Task: estimate the PET-OMat-S (machine-learned potential) result for Ag7Au2Sn3 (space group P3m1).
Answer: formation energy 0.0 eV per atom